First-principles data

orthorhombic Li3AuI4 in Amm2, orthorhombic by HSE06 => calculated smallest direct gap 2.711 eV, hole mass (harmonic mean over directions) 0.700 m_e
trigonal ordered Na0.5Li0.5ScS2 in P3m1, trigonal by r2SCAN => calculated smallest direct gap 2.563 eV
rhombohedral ordered Hg0.4Cd0.6Se in R3m, rhombohedral by HSE06 => calculated smallest direct gap 0.580 eV
monoclinic MgCd2Cl6 in C2/m, monoclinic by HSE06 => calculated smallest direct gap 5.332 eV, hole mass (harmonic mean over directions) 1.559 m_e